First-principles data

formula	space group	method	magnetic moment [μB per atom]
Hf2N2IBr	P21/m, no. 11	DFT (r2SCAN)	0.00
LiCu15InB15S32	P1, no. 1	B3LYP	0.00